Computed values

Compound & Space group & System & Method & Remark & Result \\
\hline
Pt & Fm-3m & Br migration by the interstitial mechanism & r²SCAN+rVV10 on rescaled r²SCAN geometries & not checked against measurements; run without spin, though r2SCAN would give the crystal moments; the small cell strains the interstitial, raising its energy; the small cell strains the saddle, raising its energy & migration barrier for 3D diffusion without ZPE correction 0.50 eV; energy barrier to diffusion in 3D with zero-point vibrational energy from r2SCAN 0.48 eV \\
gaseous HfH(NMe2)3 & - & name: tris(dimethylamido)hydridohafnium & binary-encounter-Bethe (BEB) theory on G0W0 levels//ωB97X-D3(BJ) & not checked against measurements & electron collisional ionisation rate coefficient in a Maxwellian plasma with kT_e = 2 eV 1.3e-15 m³/s; electron collisional ionisation rate coefficient in a Maxwellian plasma with kT_e = 3 eV 8.7e-15 m³/s; electron collisional ionisation rate coefficient in a Maxwellian plasma with kT_e = 5 eV 4.9e-14 m³/s; electron collisional ionisation rate coefficient in a Maxwellian plasma with kT_e = 10 eV 2.3e-13 m³/s \\